Computed values

* gas-phase reaction BCl2(NHEt) → BCl2(NH2) + C2H4: CCSD(T)//PBE0-D3(BJ) (remark: not checked against measurements) reaction enthalpy at 298 K 72.5 kJ/mol
* amorphous Al2O3 with 7.2 OH per nm², reaction Mo(MeCp)(CO)2(NO) → Mo(MeCp)(CO)(NO)* + CO (Mo(MeCp)(CO)2(NO) = dicarbonyl(methylcyclopentadienyl)(nitrosyl)molybdenum) at a full inhibitor layer of acetylacetone (enol) (bound by Hacac + OH* → C5H7O2* + H2O; 3.6 per nm²), less one molecule per cell,, 1.11 nm² cell, gas at 10 Pa: transition-state theory on r²SCAN+rVV10 (remark: not checked against measurements; one patch of a glass that a learned potential made; the slab has a lower form; with estimated vibrations) log10 of the prefactor of the reaction from the adsorbed state in s⁻¹ (250 °C) 11.3, log10 of the rate constant of the reaction from the adsorbed state in s⁻¹ (250 °C) -8.5
* (111) surface of silicon with one H atop every top-layer Si atom, etch step (*Si)SiH(OH)2 + H2O(g) → *SiH + SiH(OH)3(g) (H2O breaking the last Si-Si back bond), 1.15 nm² supercell: HSE06-D3(BJ)//r²SCAN+rVV10 (remark: not checked against measurements) adsorption energy before reaction (negative if bound) -0.41 eV, reaction energy (from the separated reactants to the separated products) -0.66 eV, reaction energy (from the separated reactants to the adsorbed products, before desorption) -0.95 eV, desorption energy of the gaseous product 0.29 eV
* a free-standing (100) film of 7 cation layers cut from polar orthorhombic (Pmn21) HfO2, indexed on a 3.4 × 5.1 × 3.8 Å cell, bare: PBEsol on r²SCAN+rVV10 geometries (remark: not checked against measurements; it may have no barrier to the lower form; only metastable) surface energy (mean of both faces) 1.86 J/m2, energy relative to the bulk monoclinic (P21/c) phase 760.8 meV per cation, magnitude of the difference between its faces' vacuum levels 0.00 eV
* alpha-quartz SiO2 [P3_221], Ir on the Si site, charge +2, spin 1/2, about C2 symmetry, nucleus: O with 2 Si at 1.59 to 1.64 Å, 3.47 Å from the atom with the most spin, mean of 2 alike: r²SCAN on HSE06 geometries (remark: in a test radical the isotropic part was over 25% off the all-electron value) isotropic ¹⁷O hyperfine coupling a -1.24 MHz, axial ¹⁷O hyperfine coupling b (A∥ = a + 2b) -1.12 MHz
* zinc-blende AlAs, Sn on the As site, defect charge -1, concentration 1e20 cm⁻³, carrier-phonon scattering not included: r²SCAN + T-matrix and Boltzmann transport (remark: this method missed its lab check on dopants that give free carriers; the defect's scattering is probably a little low) mean phonon-defect scattering rate from the force-constant change alone (0.5 THz) 0.0059 ns⁻¹, mean phonon-defect scattering rate from the force-constant change alone (1 THz) 0.10 ns⁻¹, mean phonon-defect scattering rate from the force-constant change alone (1.5 THz) 0.67 ns⁻¹, mean phonon-defect scattering rate from the force-constant change alone (2 THz) 3.9 ns⁻¹, mean phonon-defect scattering rate from the force-constant change alone (3 THz) 57 ns⁻¹, mean phonon-defect scattering rate from the force-constant change alone (4 THz) 37 ns⁻¹
* tetragonal-phase Hf0.5Zr0.5O2 with space group P42/nmc, epitaxially strained to the (101) plane of the polar phase at +1% biaxial strain, in its own lowest-energy orientation, single Hf16Zr16O64 SQS: GGA-PBEsol (remark: not checked against measurements) shortest edge of the pseudocubic cell 5.059 Å, middle edge of the pseudocubic cell 5.085 Å, longest edge of the pseudocubic cell 5.187 Å
* amorphous InGaZnO4 (cooled at 270 K/ps), O atom (bonded to 2 In and 1 Ga; 3.08 Å from the defect) at an O vacancy (charge 0; the missing O was bonded to 2 In, 1 Ga and 1 Zn; nearest metals Ga at 1.6 Å, In at 1.9 Å, Zn at 2.0 Å, In at 2.3 Å and In at 3.6 Å): HSE06 on r²SCAN geometries (remark: such values missed their lab check; a learned potential made the glass) quadrupole coupling C_Q of ¹⁷O 4.04 MHz
* a 5-layer stack of BN in Ab Bc Ab Bc Ab stacking, sites lettered from the bottom, anions in capitals: DFT-LDA (remark: not checked against measurements) spacing between the facing atomic planes of layers 1 and 2 (from the bottom) 3.226 Å, spacing between the facing atomic planes of layers 2 and 3 (from the bottom) 3.228 Å, spacing between the facing atomic planes of layers 3 and 4 (from the bottom) 3.228 Å, spacing between the facing atomic planes of layers 4 and 5 (from the bottom) 3.226 Å
* CH2C(C)CCH* → CH2CC* + CHC* step on ruthenium/silicon-terminated CsCl-type RuSi(110): RPBE//rev-vdW-DF2 activation barrier from the adsorbed reactant 1.29 eV
* self-trapped holes (a peroxide at charge +2) in amorphous In-Ga-Zn oxide (In:Ga:Zn = 4:2:3), on atoms within a few Å of an O site at the top of the valence band, originally bonded to Zn at 1.91 Å, In at 2.11 Å, In at 2.12 Å: HSE06 hybrid DFT (remark: a learned potential made the glass; not checked against measurements, and a related check on crystals missed; one site in one model) transition level below conduction band (+2/0) 1.49 eV, transition level above valence band (+2/0) 0.72 eV
* TiSi2 [Fddd], free-standing 1.07 nm thick (001) film, a < b < c setting, 5 atomic planes, ordered N adatoms on the top face, coverage 5.1 nm⁻²: r2SCAN meta-GGA relaxed interlayer spacing (layers 1 and 2 from the top) 2.155 Å, relaxed interlayer spacing (layers 2 and 3 from the top) 2.129 Å, relaxed interlayer spacing (layers 3 and 4 from the top) 2.142 Å
* one Co atom on a free-standing h-BN monolayer with a four-atom vacancy (one B atom plus its three nearest neighbors removed): r²SCAN+rVV10 (remark: this method missed its lab check) binding energy (at its deepest site, against the free atom, positive if bound) 3.07 eV, energy relative to bulk Co (at its deepest site) 1.83 eV, energy relative to an adatom on the pristine sheet (at its deepest site) -2.31 eV
* SrTiO3 [Pm-3m], cubic perovskite structure, in tension along [110], other stresses relaxed: GGA-PBEsol (remark: in r2SCAN the structure is unstable, or nearly so, even before it's strained) true tensile stress (at 15% tensile strain) 33.5 GPa, true tensile stress (at 17.5% tensile strain) 37.5 GPa, true tensile stress (at 20% tensile strain) 41.0 GPa, true tensile stress (at 22.5% tensile strain) 44.1 GPa, true tensile stress (at 25% tensile strain) 46.8 GPa, true tensile stress (at 27.5% tensile strain) 49.1 GPa
* amorphous oxide with a metal composition of In:Ga:Zn = 3:1:1, O atom (bonded to 4 In; 3.77 Å from the defect) at an O vacancy (charge 0; the missing O was bonded to 3 In; nearest metals In at 1.7 Å, In at 2.0 Å, In at 2.6 Å, Zn at 3.3 Å and In at 3.6 Å): r2SCAN meta-GGA (remark: such values missed their lab check; a learned potential made the glass) quadrupole coupling C_Q of ¹⁷O -3.16 MHz, field-gradient asymmetry η 0.85
* amorphous SiOₓ with x = 1.75 (modelled as Si40O70), one H2O molecule: r²SCAN on r²SCAN+rVV10 geometries (remark: not checked against measurements; the glass is a bond-switching model) barrier to permeation (highest point of the easiest path through the glass, relative to the free gas, median over 5 cells) 0.48 eV, barrier to diffusion (highest point of the easiest path through the glass, relative to the lowest site, median over 5 cells) 0.80 eV
* Ir [Fm-3m], free-standing 1.11 nm thick (111) film, slab of 5 atomic layers, ordered H adlayer (7.8 atoms/nm²) on the top surface, 300 K, transport along [10-1]: PBEsol on rescaled r²SCAN geometries (remark: not checked against measurements) ballistic conductance per width (Fermi level shifted by -0.2 eV) 21.6 G₀/nm, ballistic conductance per width (Fermi level shifted by -0.1 eV) 22.4 G₀/nm, ballistic conductance per width (Fermi level shifted by +0.1 eV) 20.3 G₀/nm, ballistic conductance per width (Fermi level shifted by +0.2 eV) 20.1 G₀/nm
* short-circuited capacitor of tetragonal P42/nmc HfO2(100) with Ti-terminated TiN(111) electrodes, 8 cation planes thick, clamped to the polar phase's lattice, pseudocubic indices, fourfold axis in the plane along the polar phase's long axis, rock-salt TiN strained to fit the film, abrupt single-domain model: PBEsol on r²SCAN+rVV10 geometries (remark: not checked against measurements) energy relative to the same capacitor with a polar film 40 meV per formula unit, part of the energy relative to the polar capacitor that comes from the two interfaces and the field -0.42 J/m²
* a free-standing (101) film of 8 cation layers cut from polar orthorhombic (Pca21) Hf0.5Zr0.5O2, polar axis c, Hf and Zr in alternate planes, at +3% biaxial strain, bare: r²SCAN+rVV10 (remark: not checked against measurements; it may have no barrier to the lower form; only metastable) spacing between cation layers 1 and 2 (counted from the polarization's positive face) 1.242 Å, spacing between cation layers 2 and 3 (counted from the polarization's positive face) 2.067 Å, spacing between cation layers 3 and 4 (counted from the polarization's positive face) 1.630 Å, spacing between cation layers 4 and 5 (counted from the polarization's positive face) 1.810 Å, spacing between cation layers 5 and 6 (counted from the polarization's positive face) 1.745 Å, spacing between cation layers 6 and 7 (counted from the polarization's positive face) 1.774 Å
* SiCl3N(CH3)2* → N(CH3)2* + SiCl3* reaction on nickel-terminated δ-Ni2Si(100) (axes b < a < c): r²SCAN+rVV10//rev-vdW-DF2 (remark: the same calculation in rev-vdW-DF2 missed its lab check; DFT didn't follow the whole path) activation barrier from the adsorbed reactant 0.98 eV, energy of the transition state relative to the gas-phase reactant -0.72 eV
* Al5W [P6_322], 0.2 at.% Al-rich: r²SCAN + transition-state theory with r²SCAN vibrations (remark: this method missed its lab check on diffusion in compounds; a lower path may exist) Arrhenius activation energy at 300 °C of the net-transport (not tracer) diffusivity of Al (in the basal plane) 2.33 eV, log10 of the net-transport (not tracer) diffusivity of Al in cm²/s at 100 °C (in the basal plane) -32.3, log10 of the net-transport (not tracer) diffusivity of Al in cm²/s at 300 °C (in the basal plane) -21.3, log10 of the net-transport (not tracer) diffusivity of Al in cm²/s at 400 °C (in the basal plane) -18.3, prefactor of the net-transport (not tracer) diffusivity of Al (in the basal plane) 0.1 cm²/s, activation volume of the net-transport (not tracer) diffusivity of Al (in the basal plane) 0.94 atomic volumes
* SrNiGe [Pnma], geometry optimized at the r²SCAN level, axis convention b < a < c: PBEsol + Boltzmann transport with a constant mean free path (remark: the same calculation in r2SCAN missed its lab check; so anisotropic that a polycrystal's value can lie far from the mean) ordinary weak-field Hall coefficient at 295 K (negative if electron-like) (field along a) -2.06 ×10⁻¹⁰ m³/C, ordinary weak-field Hall coefficient at 295 K (negative if electron-like) (field along b) -3.31 ×10⁻¹⁰ m³/C, ordinary weak-field Hall coefficient at 295 K (negative if electron-like) (field along c) -4.37 ×10⁻¹⁰ m³/C, ordinary weak-field Hall coefficient at 295 K (negative if electron-like) (averaged over directions) -3.25 ×10⁻¹⁰ m³/C
* Ti(CH3)Cl2 adsorbed on Al-terminated Al3Ti(110): rev-vdW-DF2 (remark: this method missed its lab check) formation energy (against Ti(s), CH4(g), HCl(g) and H2(g)) -3.36 eV
* wurtzite BeO, F interstitial: r2SCAN meta-GGA distance from the F atom to its nearest neighbour, Be (charge +1) 1.67 Å, distance from the F atom to its nearest neighbour, Be (charge -1) 1.58 Å
* O vacancy in amorphous In–Zn–O with a cation ratio In:Zn of 1:1, simulation cell of 162 atoms, sample ID 6, Fermi level at the conduction band bottom, energies vs. ½O2: r2SCAN meta-GGA (remark: a learned potential made the glass; not checked against measurements) lowest formation energy plus long-range migration barrier (charge +2) 2.82 eV
* Al_Ru at the Σ3 (112)[1-10] STGB in CsCl-type RuAl, most stable site, one antisite atom per 0.87 nm²: r2SCAN meta-GGA (remark: the host has moments that may be an artifact) shortest Al-Ru distance from the antisite atom 2.51 Å, shortest Al-Al distance from the antisite atom 2.64 Å, Bader charge of the Al antisite atom 1.24 e, Voronoi volume of the Al antisite atom 14.4 Å³
* amorphous Ga2O3, O atom (bonded to 3 Ga at 1.87 to 1.96 Å), defect-free, quenched sample 2: r2SCAN meta-GGA (remark: such values missed their lab check; a learned potential made the glass) quadrupole coupling C_Q of ¹⁷O 5.54 MHz, field-gradient asymmetry η 0.54
* amorphous Ga-Zn oxide (Ga:Zn = 1:5), Zn atom (bonded to 4 O at 1.91 to 2.04 Å), defect-free, quenched sample 2: r2SCAN meta-GGA (remark: such values missed their lab check; a learned potential made the glass) quadrupole coupling C_Q of ⁶⁷Zn 23.4 MHz, field-gradient asymmetry η 0.27
* ordered inverse spinel Zn2SnO4 [P4_122], Y on the Zn site, Wyckoff position 4c, coordinated by 4 O at an average distance of 1.99 Å: HSE06 + a hydrogenic model with r²SCAN's band mass (remark: the host's gap may be too narrow; this method missed its lab check) transition level above valence band (+1/0) 3.30 eV, transition level below conduction band (+1/0) 0.03 eV
* C11b WSi2: r2SCAN meta-GGA (remark: not checked against measurements) share of the projected density of states at the Fermi level (W p orbitals) 1 %, share of the projected density of states at the Fermi level (W d orbitals) 66 %, share of the projected density of states at the Fermi level (Si s orbitals) 1 %, share of the projected density of states at the Fermi level (Si p orbitals) 31 %, share of the projected density of states at the Fermi level (Si d orbitals) 2 %
* wurtzite-type AlN with boron substituted on 4.17% and lutetium on 4.17% of the cation sites, relaxed lattice parameters and positions (zero stress), one Al44B2Lu2N48 SQS, no configurational averaging: DFT-LDA (remark: the same calculation in r2SCAN+rVV10 missed its lab check) optical permittivity perpendicular to c 4.64, optical permittivity along c 4.83
* monoclinic ZrO2 [P21/c], W migration by the interstitial mechanism, path: the lowest for long-range travel along one line, charge +2: HSE06 hybrid DFT (remark: not checked against measurements) migration barrier 3.20 eV